DFT results

TaMoN (P4/nmm, #129), Se on the N site (Se_N), x_Se = 25%; LDA; density of states within about 0.4 eV of the Fermi level 0.344 states/eV per atom
Ba3RuPd4Au4 (P2, #3); PET-OMat-S (machine-learned potential); bulk modulus 79 GPa
Ba4CaZn (P4/mmm); HISS; computed band gap 0.0 eV
Cr2Nb2C3Si (P3m1, #156); r2SCAN+rVV10; density of states within about 0.4 eV of the Fermi level 0.427 states/eV per atom; spin polarisation near the Fermi level 26.78 %; largest spin moment on one atom 2.165 μB